First-principles data

[DFT-r2SCAN] InGaZnO4 in a low-density amorphous state at 4.75 g/cm³, 10 O atoms (those within 4 Å of the defect) at an O vacancy (charge +2; the missing O was bonded to 2 In and 1 Ga; nearest metals Ga at 2.1 Å, In at 2.3 Å, In at 3.2 Å, In at 3.2 Å and Zn at 4.0 Å) (remark: not checked against measurements; a learned potential made the glass; includes a lasting rearrangement of the glass; without the cell's charged background, about 0.2 eV higher per unit of positive charge): average initial-state O 1s BE shift vs. the same atoms in the defect-free cell = 0.18 eV
[RPBE//rev-vdW-DF2] SiI2 adsorbed on Mo/Si-terminated tetragonal MoSi2(110) (remark: the same calculation in rev-vdW-DF2 missed its lab check on binding energies; some starts fell apart, so it may be short-lived): harmonic Gibbs free energy of adsorption at 10 Pa and 200 °C = -0.74 eV, harmonic Gibbs free energy of adsorption at 10 Pa and 300 °C = -0.48 eV, harmonic Gibbs free energy of adsorption at 10 Pa and 400 °C = -0.21 eV
[DFT-HSE06] zinc-blende ZnS (F-43m), Cr on Zn's site, net spin 4 μB at charge 0 and 5 μB at charge -1 (remark: such energies were too low in their lab check): Eem for electron capture at q = 0 (vertical, if radiative) = 0.40 eV, vertical electron photoionization energy of the defect in charge state -1 = 0.97 eV, vertical luminescence energy for valence-band hole capture, initial defect charge -1 = 2.40 eV, optical ionization energy (vertical) for hole detrapping from charge 0 = 2.97 eV
[r2SCAN on r2SCAN+rVV10 geometries] bare Pd(111) surface, F atom (bonded to C; one of 6 alike) of intact adsorbed hexafluoroacetylacetone (enol), surface coverage 0.95 nm⁻²: Bader charge on F in the ground state = -0.67 e, atoms-in-molecules (AIM) charge on F with the core vacancy present and its charge counted = 0.04 e, adsorbate Bader electron gain in the core-hole state (overstates charge transfer) = 0.49, initial-state F 1s CLS range over like atoms (max − min) = 0.52 eV
[harmonic transition-state theory on optB88-vdW//rev-vdW-DF2] the reaction Ta(N(CH3)2)5(NH3)* → Ta(N(CH3)2)5(NH2)* + H* on N-terminated ε-TaN(10-11) (remark: the same calculation in rev-vdW-DF2 missed its lab check on barriers; further bonds break past the saddle): log₁₀ of the forward rate constant kf (s⁻¹) at 200 °C = 4.6, log₁₀ of the forward rate constant kf (s⁻¹) at 300 °C = 6.0, log₁₀ of the forward rate constant kf (s⁻¹) at 400 °C = 7.0, common logarithm of the rate constant of the back reaction in s⁻¹ per site, at 300 °C and unit coverages = -9.5
[r2SCAN+rVV10] Si(110) surface with each topmost Si atom bonded to one H atom, etch step (*Si)(*SiH)2Si• + XeF2(g) → (*Si)(*SiH)2SiF + XeF(g) (the dangling bond taking F from XeF2), simulation box with 1.25 nm² in-plane area (remark: this method missed its lab check on barriers; a barrierless path may exist; other bonds change too; semilocal DFT tends to lower or remove radicals' barriers): backward activation energy Ea,b (adsorbed products as reference) = 5.91 eV, max(E_later − E_earlier) over all pairs of states on the reaction pathway, desorption included = 2.92 eV
[harmonic transition-state theory on optB88-vdW//rev-vdW-DF2] dissociation of adsorbed H2 into 2 adsorbed H on Ni/Si-terminated NiSi(111) precovered with Cl at 6.9 atoms/nm², slab area 1.16 × 10⁻¹⁴ cm² per cell (remark: the same calculation in rev-vdW-DF2 missed its lab check on clean surfaces' barriers; DFT didn't follow the whole path): log₁₀ of the forward rate constant kf (s⁻¹) at 200 °C = 3.1, log₁₀ of the forward rate constant kf (s⁻¹) at 300 °C = 4.4, log₁₀ of the forward rate constant kf (s⁻¹) at 400 °C = 5.2, log10 of the reactive sticking coefficient at 300 °C, neglecting site blocking by the layer = -7.0
[DFT-r2SCAN] amorphous Ga-Zn oxide (Ga:Zn = 1:2), Zn atom (bonded to 4 O; 2.76 Å from the defect) at an O vacancy (charge +2; the missing O was bonded to 1 Ga and 3 Zn; nearest metals Zn at 2.5 Å, Zn at 2.7 Å, Zn at 2.8 Å, Zn at 2.9 Å and Ga at 3.0 Å) (remark: not checked against measurements; a learned potential made the glass; includes a lasting rearrangement of the glass; without the cell's charged background, about 0.2 eV higher per unit of positive charge; with the core hole its sign may differ): Zn 1s binding energy shift without final-state effects, relative to the Zn average in the defect-free film = 0.00 eV, change in the atom's initial-state Zn 1s binding energy on introducing the defect = -0.34 eV
[r2SCAN on HSE06 geometries] cubic BN, B antisite on the N site, charge 0, spin 1, about Cs symmetry, nucleus: B with 3 N at 1.53 to 1.57 Å and 1 B at 1.66 Å, 1.66 Å from the atom with the most spin (remark: the ground state is unsure; in a test radical the isotropic part was over 25% off the all-electron value): isotropic component of the boron-11 hyperfine interaction = 27.2 MHz, A_dip(¹¹B) (A∥ = A_iso + 2A_dip) = 8.37 MHz
[PBEsol on r2SCAN geometries] RhSi (Pnma), interstitial Ni (remark: not checked against measurements): solution energy of Ni relative to bulk Ni = 1.27 eV
[CCSD(T)//ωB97X-D3(BJ)] reaction of VCl4 with CH3OH to form V(CH3O)Cl3 and HCl in the gas phase (remark: the same calculation in ωB97M-V missed its lab check on activation energies; its basis overbinds saddles with such heavy atoms, so the barrier is probably too low): enthalpy of activation at 298 K (doublet pathway, from separated reactants) = 17.9 kJ/mol
[binary-encounter-Bethe (BEB) theory on G0W0 levels//ωB97X-D3(BJ)] gaseous Ru(MeCp), name: (methylcyclopentadienyl)ruthenium (remark: not checked against measurements): total EI cross section (8 eV) = 1.11 Å², total EI cross section (10 eV) = 2.81 Å², total EI cross section (12 eV) = 4.65 Å², total EI cross section (15 eV) = 7.74 Å², total EI cross section (20 eV) = 12.8 Å², total EI cross section (30 eV) = 19.4 Å²
[DFT-r2SCAN] tetragonal ZrO2 (P42/nmc) with anion-sublattice substitution of 1.56% N and 1.56% Cl, unstrained Zr32O62NCl supercell (remark: the same calculation in r2SCAN+rVV10 missed its lab check): energy relative to the polar orthorhombic Pca2_1 phase = 38.8 meV per formula unit
[DFT-r2SCAN] Mo3Si (Pm-3n), Zr on Si's site: QTAIM atomic charge q(Zr) = 1.19 e, μ(Zr) = 0 μB, trace of the relaxation volume tensor = 10.9 Å^3, nearest Zr–Mo separation = 2.81 Å
[DD-r2SCAN] 3C-SiC (F-43m), Sn on Si's site next to a vacancy of Si, in the lowest form on its migration path (remark: not checked against measurements): relaxation volume for q = +1, EF at the VBM = -1.9 Å^3, relaxation volume in charge state +1 with the Fermi level at the conduction band minimum = -2.2 Å^3
[HISS] MgO (Fm-3m), interstitial O, net spin 0 μB at charge 0 and 1 μB at charge -1 (remark: a lower electronic state was found; one charge is never the lowest (negative U); such barriers missed their lab check, and real ones can be far lower): classical electron capture barrier at charge 0 from the configuration coordinate diagram = 0.38 eV, classical hole-capture energy barrier from the crossing of the configuration-coordinate curves, initial charge -1 = 0.87 eV